Simulation summary

r2SCAN+rVV10 run on GaF3(01-12) slab at its fivefold-coordinated site, top Ga atom (originally bonded to 5 F) carrying 3 I (the surface has 3 F fewer), 2.01 nm² cell (remark: a state may be metastable) finished: Bader partial charge on the gallium atom = 1.27 e, sum of the Bader charges of the ligands = -0.77 e, Δz of the Ga atom (positive outward) = 3.21 Å, d_min(Ga–surface) = 1.88 Å, number of remaining Ga–surface bonds = 1
r2SCAN+rVV10 run on fluorinated β-Ga2O3(010) with 11.6 F/nm², top Ga atom (originally bonded to 3 F and 2 O) carrying 1 OCH3 (the surface has 1 F fewer), 1.37 nm² cell (remark: the surface is metastable, as it has a lower form) finished: Bader partial charge on the gallium atom = 2.06 e, sum of the Bader charges of the ligands = -0.59 e, Δz of the Ga atom (positive outward) = 0.01 Å, d_min(Ga–surface) = 1.86 Å, number of remaining Ga–surface bonds = 4